Formula	Functional	Remark	Result	lab value
Be/InAs(110) interface	r2SCAN with HSE06 band edges	this method failed a lab check: a barrier's change between two contacts on one III–V crystal; this method failed a lab check: a barrier's change between two nitrides or other such compounds on Si or Ge	electron Schottky barrier -0.726 eV; hole Schottky barrier 0.976 eV	-
TiN(100)/Rb₂O(100) contact	r2SCAN+rVV10 with HSE06 band edges	this method failed a lab check: a barrier's change between two metals on one substrate	electron Schottky barrier 2.08 eV; hole Schottky barrier 0.663 eV	-
Fm-3m Al(110) on Pm-3m KZnF3(110), fit 2	r2SCAN+rVV10 with HSE06 band edges	this method failed a lab check: a barrier's change between two metals on one substrate	electron Schottky barrier 2.21 eV; hole Schottky barrier 4.17 eV	-
P21/m ZrTe3(001) on P-3m1 SrMg2Sb2(0001)	r2SCAN+rVV10 with HSE06 band edges	this method failed a lab check: a barrier's change between two metals on one substrate	electron Schottky barrier 1.44 eV; hole Schottky barrier -0.140 eV	-
Fm-3m Cu(111) on R-3m CdCl2(0001)	r2SCAN+rVV10 with HSE06 band edges	this method failed a lab check: a barrier's change between two metals on one substrate	electron Schottky barrier 0.468 eV; hole Schottky barrier 4.39 eV	-
TaS₂–PbI₂ monolayer interface	r2SCAN+rVV10 with HSE06 band edges	this method failed a lab check: a barrier's change between two contacts, against spectra	electron Schottky barrier 1.78 eV; hole Schottky barrier 0.807 eV	-
Fm-3m Al(111) on F-43m BeS(100), fit 2	r2SCAN+rVV10 with HSE06 band edges	this method failed a lab check: a barrier's change between two metals on one substrate	electron Schottky barrier 1.97 eV; hole Schottky barrier 2.11 eV	-
a-SiO₂/GaN interface	r2SCAN with hybrid band edges	a learned potential made the glass; this method failed a lab check: barrier for electrons	conduction band discontinuity (barrier for electrons) 3.74 eV	the interface of GaN with SiO2 (amorphous): conduction band offset = 3.6 eV (in size, film)
Cu(100)/MgO(100) contact, coincidence cell 2	r2SCAN+rVV10 with HSE06 band edges	this method failed a lab check: a barrier's change between two metals on one substrate	electron Schottky barrier 3.40 eV; hole Schottky barrier 3.29 eV	-
ThRh₃(110)/CaS(100) contact, coincidence cell 2	r2SCAN+rVV10 with HSE06 band edges	this method failed a lab check: a barrier's change between two metals on one substrate	electron Schottky barrier 1.03 eV; hole Schottky barrier 2.36 eV	-
Lu/GaP(100) interface	r2SCAN with HSE06 band edges	this method failed a lab check: a barrier's change between two contacts on one III–V crystal; this method failed a lab check: a barrier's change between two nitrides or other such compounds on Si or Ge	electron Schottky barrier 0.783 eV; hole Schottky barrier 1.45 eV	-
CuSe₂(001)/hexagonal GaN(101̄0) contact, coincidence cell 2	r2SCAN+rVV10 with HSE06 band edges	this method failed a lab check: a barrier's change between two metals on one substrate	electron Schottky barrier 1.33 eV; hole Schottky barrier 1.87 eV	-
TaN/BeTe(001) interface	r2SCAN with HSE06 band edges	this method failed a lab check: a barrier's change between two contacts on one III–V crystal; this method failed a lab check: a barrier's change between two nitrides or other such compounds on Si or Ge	electron Schottky barrier 2.14 eV; hole Schottky barrier 0.273 eV	-
Mo₂C(010)/cubic C(110) contact, coincidence cell 2	r2SCAN+rVV10 with HSE06 band edges	this method failed a lab check: a barrier's change between two metals on one substrate	electron Schottky barrier 4.44 eV; hole Schottky barrier 0.869 eV	-
Al(100)/CdZnTe₂(001) [zincblende (100)] contact	r2SCAN+rVV10 with HSE06 band edges	this method failed a lab check: a barrier's change between two metals on one substrate	electron Schottky barrier 0.826 eV; hole Schottky barrier 0.704 eV	-
RuO₂/ZnTe(001) interface	r2SCAN with HSE06 band edges	this method failed a lab check: a barrier's change between two contacts on one III–V crystal; this method failed a lab check: a barrier's change between two nitrides or other such compounds on Si or Ge	electron Schottky barrier 1.92 eV; hole Schottky barrier 0.0352 eV	-
TiN(100)/CuAlTe₂(001) contact	r2SCAN+rVV10 with HSE06 band edges	this method failed a lab check: a barrier's change between two metals on one substrate	electron Schottky barrier 1.08 eV; hole Schottky barrier 1.03 eV	-
Ag(100)–WS₂ monolayer interface	r2SCAN+rVV10 with HSE06 band edges	this method failed a lab check: a barrier's change between two contacts, against spectra	electron Schottky barrier 0.508 eV; hole Schottky barrier 1.56 eV	-
Ni₂In₃(101̄0)/AlN(101̄0) contact	r2SCAN+rVV10 with HSE06 band edges	this method failed a lab check: a barrier's change between two metals on one substrate	electron Schottky barrier 3.08 eV; hole Schottky barrier 2.56 eV	-
HfTe₂(0001)/NaCl(100) contact	r2SCAN+rVV10 with HSE06 band edges	this method failed a lab check: a barrier's change between two metals on one substrate	electron Schottky barrier 3.87 eV; hole Schottky barrier 2.81 eV	-
Fm-3m TbAs(100) on Fm-3m CaS(100), fit 2	r2SCAN+rVV10 with HSE06 band edges	this method failed a lab check: a barrier's change between two metals on one substrate; 4f levels left out	electron Schottky barrier 1.60 eV; hole Schottky barrier 1.80 eV	-
Im-3m Fe(100) on Pm-3m BaZrO3(100)	r2SCAN+rVV10 with HSE06 band edges	this method failed a lab check: a barrier's change between two metals on one substrate	electron Schottky barrier 1.45 eV; hole Schottky barrier 3.23 eV	-
Pt(100)/YInO₃(101̄0) contact	r2SCAN+rVV10 with HSE06 band edges	this method failed a lab check: a barrier's change between two metals on one substrate	electron Schottky barrier 1.12 eV; hole Schottky barrier 2.45 eV	-
Ag(100)/KHgF₃(100) contact	r2SCAN+rVV10 with HSE06 band edges	this method failed a lab check: a barrier's change between two metals on one substrate	electron Schottky barrier 0.899 eV; hole Schottky barrier 1.27 eV	-
Al(100)/HfSiO₄(110) contact	r2SCAN+rVV10 with HSE06 band edges	this method failed a lab check: a barrier's change between two metals on one substrate	electron Schottky barrier 1.80 eV; hole Schottky barrier 5.49 eV	-
TiSi₂(111) [Fddd]/TeO₂(101) contact	r2SCAN+rVV10 with HSE06 band edges	this method failed a lab check: a barrier's change between two metals on one substrate	electron Schottky barrier 1.71 eV; hole Schottky barrier 2.42 eV	-
Cu₃Al(100)/B(101̄1) contact, coincidence cell 2	r2SCAN+rVV10 with HSE06 band edges	this method failed a lab check: a barrier's change between two metals on one substrate	electron Schottky barrier 1.36 eV; hole Schottky barrier 0.697 eV	-
P4/nmm HfSiS(001) on Fm-3m LiCl(100), fit 2	r2SCAN+rVV10 with HSE06 band edges	this method failed a lab check: a barrier's change between two metals on one substrate	electron Schottky barrier 4.74 eV; hole Schottky barrier 3.15 eV	-
Cr/Ge(110) interface	r2SCAN with HSE06 band edges	-	electron Schottky barrier 0.471 eV; hole Schottky barrier 0.182 eV	-
hexagonal C(0001)/GaF₃(0001) contact	r2SCAN+rVV10 with HSE06 band edges	this method failed a lab check: a barrier's change between two metals on one substrate	electron Schottky barrier 0.241 eV; hole Schottky barrier 7.52 eV	-
PdSb₂(100)/SrH₂(001) contact	r2SCAN+rVV10 with HSE06 band edges	this method failed a lab check: a barrier's change between two metals on one substrate	electron Schottky barrier 2.23 eV; hole Schottky barrier 1.98 eV	-
Pm-3n V3Sn(110) on Pm-3m BaZrO3(110)	r2SCAN+rVV10 with HSE06 band edges	this method failed a lab check: a barrier's change between two metals on one substrate	electron Schottky barrier 0.428 eV; hole Schottky barrier 4.25 eV	-